We ran PBEsol on LaMgNi₂Ga₂ (space group P3̄m1, no. 164) and found that its computed band gap is 0.00 eV.